Calculated properties

Within PBEsol ΔSCF on HSE06 geometries, the mean line of the regular Ge atoms inside the Ge in a stack of GeO2/Ge(001) interface (remark: one small model of the interface) is found to have a difference of the Ge 2p binding energy from that of gaseous GeH4 (the solid's counted from the valence band maximum of Ge, and the gas's from the vacuum level) of -7.22 eV.